Computed values

## 4H-SiC, carbon on the silicon site paired with a sulfur substitutional on carbon, 4H polytype, charge +1, spin 1/2, on the hexagonal site of C and the quasi-cubic site of Si, about Cs symmetry, nucleus: C with 3 C at 1.56 to 1.58 Å, part of the defect and with the most spin
HSE06 results
A_iso(¹³C): 106 MHz
dipolar part of the ¹³C hyperfine interaction, (A∥ − A_iso)/2: 59.9 MHz
Voronoi spin population of the atom: 0.555 electrons
local s-channel spin population (PAW-sphere projection): 0.026 electrons
atomic p spin population ρp (PAW sphere): 0.326 electrons

## cubic C [Fd-3m, No. 227], substitutional aluminum paired with substitutional magnesium, charge 0, spin 1/2, about Cs symmetry, nucleus: C with 4 C at 1.51 to 1.55 Å, 1.51 Å from the atom with the most spin, mean of 2 alike
r2SCAN on HSE06 geometries results
remark: in a test radical the isotropic part was over 25% off the all-electron value
A_iso(¹³C): -7.84 MHz
dipolar part of the ¹³C hyperfine interaction, (A∥ − A_iso)/2: 1.04 MHz